monoclinic ZrO2 (P21/c), Ca on Zr's site next to N on O's site, charge +2, spin 1/2, on the O site with 3 Zr at a mean 2.09 Å, about C1 symmetry, nucleus: Zr with 7 O at 2.04 to 2.49 Å, 3.41 Å from the atom with the most spin; HSE06 hybrid DFT (remark: the isotropic part is numerically unsure by about 3 MHz; the isotropic part lacks core polarization); ⁹¹Zr principal hyperfine coupling constant of smallest magnitude: -5.38 MHz; zirconium-91 principal hyperfine coupling (intermediate in magnitude): -5.52 MHz; ⁹¹Zr hyperfine interaction tensor eigenvalue of greatest magnitude: -9.87 MHz